Simulation summary

## Ba₂SnTiO₆ (#123), +1.5% biaxial strain in the (110) plane
SevenNet-0 (machine-learned potential) results
energy relative to the unstrained cell: 5.422 meV/atom
mean in-plane stress, positive in tension: 4.049 GPa

## GeSi2N4 (P21/m), -0.8% biaxial strain in the (001) plane
GFN1-xTB (tight binding) results
energy relative to the unstrained cell: 1.447 meV/atom
mean in-plane stress, positive in tension: -2.466 GPa